Q: What does ωB97M-V/SMD//B3LYP-D4 give for the aqueous cleavage of the Si-O bond of Si(CH3)(OH)2-OSiH3 (a cluster model of a low-k organosilicate) by H3PO4 (6 further explicit waters, etchant at 1 mol/L, associative path) (remark: this method missed its lab check; a structure keeps a stray imaginary mode)?
A: The ΔG(INT) vs. separated reactants (adduct, 25 °C) is 65.2 kJ mol⁻¹.